| Formula | Space group | System | Functional | Energy of formation [eV/atom] |
|---|---|---|---|---|
| Sc$_2$CO | R$\bar{3}$m | - | r2SCAN | -2.13 |
| Ca4Bi2Se | I-42d | - | r²SCAN+rVV10 | -1.38 |
| AcIr$_4$B$_4$ | P$\bar{1}$ | - | r2SCAN | -0.61 |
| Th$_3$Co$_3$Sb$_4$ | I$\bar{4}$3d | - | r²SCAN+rVV10 | -0.72 |
| TlCuBeSe$_2$ | Cccm | - | r²SCAN+rVV10 | -0.52 |
| LiIn(IO3)4 | P-1 | - | HSE06+D3 | -0.65 |
| Ba$_2$Pb$_2$Ti$_3$O$_{10}$ | C2 | - | r²SCAN+rVV10 | -2.95 |
| Ra$_2$BaTiO$_5$ | C2/m | - | r2SCAN | -3.05 |
| Ni$_{12}$Al$_8$Si$_4$H | P1 | spin polarization neglected | r2SCAN | -0.53 |
| V2O3(SeO4)2 | C2/c | - | r2SCAN | -1.43 |
| ThN$_2$H$_2$ | Pnma | - | r²SCAN+rVV10 | -1.10 |
| YbAu$_2$ | Imma | - | r²SCAN+rVV10 | -0.80 |
| Ag$_3$PS$_4$ | Pmn2$_1$ | - | r²SCAN+rVV10 | -0.25 |
| ThRu2As2 | I4/mmm | - | r2SCAN | -0.77 |
| Li$_2$PtF$_6$ | P$\bar{3}$1m | - | r2SCAN | -2.34 |
| LiMgI$_3$ | R$\bar{3}$ | - | r²SCAN+rVV10 | -1.25 |